Calculated properties

When Na5AuBr2Cl2 (C2/m) is calculated with HSE, the mean distance from Cl to its 6 nearest neighbours is 2.879 Å and the mean distance from Br to its 6 nearest neighbours is 2.965 Å.